Calculated properties

| crystal | space group | system | method | result |
|---|---|---|---|---|
| NbMoSe3Te | P3m1 | -1% isotropic strain within the (0001) plane | HISS+SOC | calculated bandgap 0.00 eV |
| Tl3VO4 | Imm2 | -0.75% uniaxial strain parallel to [100] | DFT (PBEsol) | calculated smallest direct gap 2.454 eV |